Simulation summary

formula; functional; smallest bond length between Ti of the adsorbate and N of the surface [Å]; nearest-neighbor distance from adsorbate Ti to surface Ti [Å]; smallest bond length between C of the adsorbate and Ti of the surface [Å]; smallest bond length between H of the adsorbate and Ti of the surface [Å]; largest C-C bond length inside the adsorbate [Å]; longest titanium-carbon bond length in the adsorbate [Å]
Ti(NH3)Cp2 adsorbed on N/Ti-terminated TiN(100); rev-vdW-DF2; 2.01; 3.03; 2.54; 2.15; 1.44; 2.54